With GGA-PBEsol, we obtain for cubic TaNb6Ag (space group Pm-3) (remark: doubtful) an electron-phonon coupling parameter of 1.549 and an average distance an electron travels between collisions at 300 K of 0.870 nm. With PET-MAD-S 1.6 (machine-learned potential), we obtain for tetragonal ZrGa2In (space group P4/mmm) an enthalpy of formation of -0.4 eV per atom. Calculations on Cs2Sb2STe3 (space group P1) with GGA-PBEsol yield an enthalpy of formation of -0.5 eV per atom. Calculations on monoclinic Cs2Cd2SnTe4 (space group C2/m) with GGA-PBEsol yield an enthalpy of formation of -0.6 eV per atom. Calculations on Mn4FeGa (space group C2/m) with GGA-PBEsol (remark: doubtful) yield a total magnetic moment per atom of 0.5 Bohr magnetons per atom. Calculations on monoclinic Pt2AgAu (space group P2/m) (biaxially strained by -1% in the (001) plane) with EAM (force field) yield a lowest Γ-point phonon frequency excluding acoustic modes (imaginary reported as negative) of 52.66 cm^-1. Calculations on orthorhombic IrBiS (space group Pca21) (cell parameters taken from IrSbS) with DD-r2SCANH yield a calculated band-gap energy of 1.0 eV. With HSE, we obtain for cubic BaFeO3 (space group Pm-3m) a lowest Γ-point phonon frequency excluding acoustic modes (imaginary reported as negative) of 137.1 cm^-1. With r²SCAN, we obtain for cubic Rb2SiH6 (space group Fm-3m) an enthalpy of formation of -0.3 eV per atom. With PBEsol0, we obtain for luzonite-type InGa3P4 (space group P-43m) a mean atomic volume of 21 Å^3/atom. With GGA-PBEsol, we obtain for tetragonal La4Ag3Zn (space group P4/mmm) a mean atomic volume of 26 Å^3/atom. Calculations on orthorhombic Sc2Mn2Ni3Rh (space group Fmmm) with SevenNet-0 (machine-learned potential) (remark: doubtful: it relaxed to a cell whose proportions differ from the given one's by over 8%) yield an enthalpy of formation of -0.4 eV per atom.